First-principles data

LaPd5 (P6/mmm), r2SCAN-relaxed structure; r2SCAN + Boltzmann transport with a constant mean free path (remark: not checked against measurements); relative resistivity change in a transverse magnetic field (orbital effect, averaged over three axes, B times mean free path of 100 T nm) 3.0 %; relative resistivity change in a transverse magnetic field (orbital effect, averaged over three axes, B times mean free path of 1000 T nm) 61 %; orbital LMR at B × MFP = 100 T nm (mean of three axes) 1.6 %; orbital LMR at B × MFP = 1000 T nm (mean of three axes) 26 %
first intermediate in the aqueous oxidation of the Ga-P bond of Ga(OH)2(H2O)-PH2 (a cluster model of GaP) by H2O2, 3 further explicit waters, etchant at 1 mol/L, multistep oxidation; at this point: with the bond whole and no new group other than water on the metal after the oxidant has split; B3LYP-D4/C-PCM; length of the Ga–P bond to the leaving group 2.421 angstrom
gaseous LaCl3(PH3), name: trichloro(phosphine)lanthanum; ωB97M-V//ωB97X-D3(BJ); ΔE_relax (cation, neutral geometry → cation geometry) -1.60 eV; change in anion energy upon geometry optimization from the neutral structure -0.55 eV
clean α-Al2O3(0001), surface Al atom (bonded to H and 3 O; 0.6 Å above the adsorbate-free surface's top heavy atom) beside reacted AlHMe2 (split into CH3Al (on O), H (on Al) and CH3 (on Al)), 0.73 nm⁻² coverage; PBEsol ΔSCF on r2SCAN+rVV10 geometries (remark: its lab check passed, but had no case like this; other products may be lower); binding energy offset of the aluminum 2p3/2 photoemission peak from the substrate's own peak -0.72 eV
InGaZnO4 in a low-density amorphous state at 5.24 g/cm³, O atom (bonded to 2 In and 2 Zn at 1.94 to 2.41 Å), defect-free, melt-quenched sample 4; r2SCAN with semicore states (remark: such values missed their lab check; a learned potential made the glass); ¹⁷O QCC (C_Q) 2.61 MHz
the gas-phase reaction Nb(NtBu)(NEt2)3 + SiH4 → Nb(NtBu)H(NEt2)2 + SiH3(NEt2); ωB97M-V (remark: not checked against measurements; a lower saddle may have been missed); ΔH‡ (298 K), one step, relative to separated reactants 49.0 kJ mol⁻¹; ΔG‡ (298 K, 1 bar), one step, relative to separated reactants 103 kJ mol⁻¹; ΔG‡ (500 K, 1 bar), one step, relative to separated reactants 139 kJ mol⁻¹; ΔG‡ (700 K, 1 bar), one step, relative to separated reactants 174 kJ mol⁻¹; activation entropy ΔS‡ at 298 K and 1 bar, elementary step, referenced to the isolated reactants -182 J/(mol K)
amorphous SiO2 with 4.1 OH per nm², reaction Ru(C6H6)(chd) → Ru(C6H6)* + chd (Ru(C6H6)(chd) = (benzene)(1,3-cyclohexadiene)ruthenium) at a full inhibitor layer of acetic acid (bound by AcOH + OH* → C2H3O2* + H2O; 3.4 per nm²), less one molecule per cell,, 1.45 nm² cell; rev-vdW-DF2//r2SCAN+rVV10 (remark: not checked against measurements; one patch of a glass that a learned potential made; the slab has a lower form); reaction energy to the fully separated products, referenced to the separated reactants 1.53 eV
the reactant complex of the gas-phase protolysis PtCl2(CO)2 + (CH3)3CNH2 → Pt((CH3)3CNH)Cl(CO)2 + HCl, singlet; r2SCAN-D4//ωB97X-D3(BJ) (remark: not checked against measurements); relative enthalpy at 298 K (vs. separated reactants) -29.9 kJ mol⁻¹